Simulation summary

isolated Pd adatom at the B-type step (triangular microfacet) on Cu(111) / transition-state theory on RPBE with r2SCAN+rVV10's prefactor (remark: the same calculation in r2SCAN+rVV10 missed its lab check on barriers; only a scale, as the barrier is under 3 kT) / rate per path of hopping on the terrace (25 °C): 3.9e+11 s⁻¹ / rate per path of hopping on the terrace (100 °C): 5.3e+11 s⁻¹ / rate per path of hopping on the terrace (250 °C): 7.5e+11 s⁻¹ / rate per path of hopping on the terrace (400 °C): 9.1e+11 s⁻¹
single adatom of Mn at a step of type A (square microfacet) on Ir(111) / transition-state theory on r2SCAN+rVV10 (remark: this method missed its lab check on barriers) / rate per path of hopping on the terrace (25 °C): 3.2e+09 s⁻¹ / rate per path of hopping on the terrace (100 °C): 1.2e+10 s⁻¹ / rate per path of hopping on the terrace (250 °C): 5.6e+10 s⁻¹
single Hf adatom at a close-packed step of Nb(110) / transition-state theory on PBEsol (remark: the same calculation in r2SCAN+rVV10 missed its lab check on barriers) / rate per path of hopping on the terrace (25 °C): 2.2e+08 s⁻¹ / rate per path of hopping on the terrace (100 °C): 1.2e+09 s⁻¹ / rate per path of hopping on the terrace (250 °C): 8.2e+09 s⁻¹ / rate per path of hopping on the terrace (400 °C): 2.4e+10 s⁻¹
single adatom of Ta at a step of type A (square microfacet) on Rh(111) / transition-state theory on PBEsol (remark: the same calculation in r2SCAN+rVV10 missed its lab check on barriers; the adatom is metastable, as it's lower once it enters or rearranges the surface) / rate per path of hopping on the terrace (25 °C): 240000 s⁻¹ / rate per path of hopping on the terrace (100 °C): 6e+06 s⁻¹ / rate per path of hopping on the terrace (250 °C): 2.4e+08 s⁻¹ / rate per path of hopping on the terrace (400 °C): 1.9e+09 s⁻¹
a single Ni adatom at an A step (with a square microfacet) of Pd(111) / transition-state theory on RPBE with PBEsol's prefactor (remark: the same calculation in r2SCAN+rVV10 missed its lab check on barriers; the slab's magnetism may be an artefact) / rate per path of hopping on the terrace (25 °C): 1.7e+10 s⁻¹ / rate per path of hopping on the terrace (100 °C): 4.7e+10 s⁻¹